Calculated properties

[DD-PBE0] F on O's site in amorphous InGaZnO4 of low density (5.24 g/cm³), mean over sites (remark: a learned potential made the glass; not checked against measurements; some of its traps are shallow in r2SCAN, and may ionise in a larger cell): charge-state transition level (−/+) under the CBM = 0.00 eV